Simulation summary

Within r²SCAN+rVV10, a neutral Cu vacancy defect in Tl2CuVSe4 (Fddd) (Cu-rich conditions) is found to have a ΔEf of 1.37 eV.

Within hybrid DFT (HSE06), Rb12Zn17GeS24 (C2) is found to have a theoretical Eg^SOC of 2.64 eV.

Within DFT (r2SCAN), Ba8Ti4O15(O2) (P1) is found to have a magnetization M of 0.00 μB/atom.

Within the study of a defect (r²SCAN, against HSE06's band edges), interstitial H in CuBr (Pnma) is found to have a defect formation enthalpy at mid-gap EF under the growth conditions most favourable to the defect of 1.41 eV.

The (001) surface plane of MgTiVO4 (P4122) was studied in DFT (r2SCAN), where its r2SCAN-calculated energy of nondissociative adsorption of NH3 equals -1.26 eV.

ZnGaAlGeP4 (I-4) was studied in hybrid DFT (HSE06), where its theoretical Eg (direct) equals 2.04 eV.

TlTaF6 (R-3) was studied in DFT (r2SCAN), where its crystal density equals 6.38 g/cm³ and its cohesion energy equals 5.12 eV per atom.

The (11-20) surface of ferroelectric LiNbO3 (R3c) was studied in DFT (r2SCAN), where its surface energy equals 1.19 J m-2.

SnTaS3 (P1) was studied in r²SCAN+rVV10, where its volume per atom equals 22.2 A^3/atom.

VNi5 (P2/m) was studied in DFT (r2SCAN), where its site magnetic moment (max.) equals 0.51 Bohr magnetons, its net magnetization equals 0.37 T, its magnitude of the spin polarization at the Fermi level equals 47 % and its magnetic energy difference ΔE = E_other − EFM (lowest-energy other order) equals 7 meV per magnetic atom.

NiIn5V6O24 (P-1) was studied in r²SCAN+U, where its enthalpy of formation equals -2.12 eV per atom.

Within hybrid DFT (HSE06), K2ZnMo2O8 (P-3m1) is found to have a theoretical band gap of 5.77 eV.

Within DFT (r2SCAN), Ag4VWO8 (F-43m) is found to have a volume per atom of 13.6 A^3/atom.

CaCoO(AsO4) (C2/c) (no spin) was studied in DFT (r2SCAN), where its volume per atom equals 11.2 A^3/atom.

Within DFT (r2SCAN), the (01-12) surface plane of Ca3IrO6 (R-3) is found to have a surface energy of 1.07 J m-2.

TiPd2 (Immm) was studied in DFT (r2SCAN), where its theoretical band gap equals 0.00 eV.